DFT results

Crystal & System & Method & Remark & Result \\
\hline
oxygen vacancy point defect in non-crystalline InGaZnO$_4$ & 168-atom sample no. 2, Fermi level at the conduction band minimum, against ½O2 & HSE06 (relaxed in HSE06) & a learned potential made the glass; not checked against measurements & formation energy at the most stable site (charge +2) 2.31 eV; formation energy at the most stable site (charge 0) 2.70 eV \\
surface of dried amorphous SiO$_2$, with exposed Si atoms under strain and 1.4 free OH per square nanometre & surface Si atom (bonded to 3 O, and to Cl of the adsorbate; 1.5 Å below the adsorbate-free surface's top heavy atom) beside reacted Si2Cl6 (split into Cl5Si2 (on O) and Cl (on Si)), coverage 0.69 per nm² & r2SCAN on r2SCAN+rVV10 geometries & one small patch, and a learned potential made the glass; the surface is metastable, as it has a lower form; other products may be lower & Bader charge of Si (ground state) 3.17 e; Bader charge of Si (with the core hole, counting its charge) 3.25 e \\